Calculated properties

Within HISS, TaCoGe (space group P4/nmm, No. 129) is found to have an atomic volume of 13.6 Å3/atom.

ZnHfO3 (space group R3c, No. 161) (+1.5% uniaxial strain along [1-100], other dimensions held) was studied in DFT (PBEsol), where its total (electronic + ionic) dielectric constant equals 34.6.

Au3Cu5 (space group Cmmm, No. 65) was studied in HSE06 hybrid DFT, where its frequency of the lowest Γ-point optical mode (negative values denote imaginary frequencies) equals 66.31 cm^-1.

HfPb2GeO8 (space group Cmm2, No. 35) (on the lattice of HfSn2GeO8) was studied in GW (G0W0@r²SCAN), where its calculated band gap E_g equals 2.13 eV.

Within SevenNet-0 (machine-learned potential), La2B2O4SeS (space group Cm, No. 8) is found to have a shear modulus (VRH average) of 12.79 GPa, an E_Hill of 35.07 GPa, a ν (Hill average) of 0.371, an aggregate compressional wave velocity V_P of 4.199 km/s, a v_t (polycrystal) of 1.901 km/s and an elastic-constant Debye temperature T_D of 226.8 K.

Within r²SCAN-L, Hf4Ir4Bi3Sb (space group P-43m, No. 215) is found to have a ΔE_f of -0.71 eV/atom.

Within PET-OMat-S (machine-learned potential), Sc4C2SbP (space group P-6m2) is found to have an atomic volume of 17.0 Å3/atom.

Within TASK, BaZnOPo (space group P63mc, No. 186) is found to have a m_h* (harmonic average over directions) of 0.306 m₀.

Within r2SCAN meta-GGA, ordered Rb0.5Na0.5O3 (space group C2/m, No. 12) is found to have a ΔE_f of -0.53 eV/atom.

Within HSE06 hybrid DFT, HfZr2C3 (space group P3m1) is found to have a calculated min. direct gap of 0.888 eV.

Within HSE06 hybrid DFT, CuAlF4 (space group I-4) (remark: doubtful: it relaxed to a cell whose proportions differ from the given one's by over 8%; without LO-TO splitting) is found to have a highest-frequency Γ mode without LO–TO splitting of 783 cm^-1.

Cs2MgSnTe4 (space group I-42m, No. 121) was studied in PET-OMat-S (machine-learned potential), where its shear modulus (VRH average) equals 7.29 GPa, its E_Hill equals 18.56 GPa, its elastic stiffness c11 equals 23.10 GPa, its elastic stiffness c12 equals 8.44 GPa, its elastic stiffness c13 equals 5.50 GPa and its elastic stiffness c33 equals 39.44 GPa.

Within HISS, TiNbRu3Al (space group Amm2, No. 38) is found to have a D(E) averaged from about 0.2 eV below to about 0.2 eV above E_F of 0.094 states/eV per atom.

Within DFT-LDA, Sr2Pb (space group Fm-3m, No. 225) (remark: without LO-TO splitting) is found to have a highest-frequency Γ mode without LO–TO splitting of 112 cm^-1.

CaLa2Zn (space group P4/mmm) (-1.6% biaxial strain in the (100) plane) was studied in DFT (PBEsol) (remark: without LO-TO splitting), where its highest-frequency Γ mode without LO–TO splitting equals 146 cm^-1.

Within PET-MAD-S 1.6 (machine-learned potential), Mg4SnSSe4 (space group R3m, No. 160) is found to have a ΔE_f of -1.26 eV/atom.